DFT results

- YNi2B2 (Fddd): HSE06 theoretical bandgap 0.00 eV
- CaGeTe2 (Imma): LDA theoretical bandgap 0.88 eV
- Ag5Sc (C2/m): HSEsol theoretical bandgap 0.00 eV
- Zn6Cu4PdNi (I4/mmm): HISS theoretical bandgap 0.00 eV
- CoSr3N3 (Cmcm): r2SCAN theoretical bandgap 0.35 eV
- ZnHg3Mg2S6 (P3m1), on the lattice of Cd2Hg3ZnS6: HSE06 theoretical bandgap 1.38 eV
- Ba2AlBi5 (I4mm): PBEsol theoretical bandgap 0.00 eV
- Zn4Cu3Mn (P4/mmm): optPBE-vdW theoretical bandgap 0.00 eV
- PbMgNaCs (Ama2): HSE06 theoretical bandgap 0.00 eV
- NiSrTeO6 (P312): PBEsol theoretical bandgap 1.14 eV
- MgInAlSe4 (I-4): r2SCAN theoretical bandgap 2.36 eV
- RuCu4Au4 (I4/mmm): HSE06 theoretical bandgap 0.00 eV
- Zn2Sn3Te5 (R-3m), at 2 GPa: PBEsol theoretical bandgap 0.00 eV
- rhombohedral lanthanum gallate, +3.6% shear strain between [0001] and [1-100]: HSE06 theoretical bandgap 5.33 eV; vs experimental value: unstrained LaGaO3 (orthorhombic perovskite, Pnma): band gap 4.4 eV
- L12 Cu3Pd (Pm-3m), +2% uniaxial strain along [001]: r2SCAN theoretical bandgap 0.00 eV; vs experimental value: unstrained Cu3Pd (Fm-3m): band gap 0 eV (a metal, no gap)
- K4Au2PBi (Amm2), +2% uniaxial strain along [100]: LMBJ theoretical bandgap 1.72 eV